When a (101̄0) slab of K₂AlF₆ (about 10 Å thick (on the ordered crystal's own axes)) is calculated with DFT-PBEsol, the density of states within about 0.2 eV of the Fermi level is 1.516 states/eV per atom.